{"compound": "monoclinic Ag₂In₂Te₃S", "space_group": "C2, No. 5", "method": "r2SCAN+rVV10", "electron mass 11° off the a-axis [m_e]": 0.078, "effective mass of electrons at an angle of 11° to the normal of the ab plane [m_e]": 0.10, "electron effective mass along [010] [m_e]": 0.10}
{"compound": "RbWBr6", "space_group": "C2/c", "method": "r2SCAN+U+rVV10", "electron mass 6° off the a-axis [m_e]": 1.9, "electron effective mass along [010] [m_e]": 2.9, "effective mass of electrons at an angle of 6° to the normal of the ab plane [m_e]": 5.3}
{"compound": "trigonal CdNpI₆ (cadmium neptunium iodide)", "space_group": "P3̄1m, No. 162", "method": "r2SCAN+rVV10", "electron effective mass in the ab plane [m_e]": 16, "electron mass parallel to the c-axis [m_e]": 4.8}
{"compound": "SrMoO3", "space_group": "Ibam", "method": "r2SCAN+U", "electron mass parallel to the c-axis [m_e]": 0.52, "electron effective mass along [010] [m_e]": 10, "electron effective mass along a [m_e]": 11}
{"compound": "Rb2BaPu3O12", "space_group": "R-3m", "method": "r2SCAN meta-GGA", "electron effective mass in the ab plane [m_e]": 6.1}
{"compound": "BaCa2PbCl8", "space_group": "P2/m", "method": "r2SCAN+rVV10", "m_e* along [101̄] [m_e]": 0.55, "m_e* along [101] [m_e]": 5.0, "electron effective mass along [010] [m_e]": 13}
{"compound": "monoclinic PtSnS₄ (platinum tin sulfide)", "space_group": "P2/m, No. 10", "method": "r2SCAN+rVV10", "conduction-band effective mass 20° off the bc-plane normal [m_e]": 0.50, "electron effective mass along [010] [m_e]": 0.62, "electron mass 20° off the c-axis [m_e]": 0.70}
{"compound": "monoclinic Rb₄AgI₂Br", "space_group": "P2/m, No. 10", "method": "r2SCAN+rVV10", "electron effective mass along [010] [m_e]": 0.36, "electron mass 16° off the a-axis [m_e]": 1.1, "effective mass of electrons at an angle of 16° to the normal of the ab plane [m_e]": 3.4}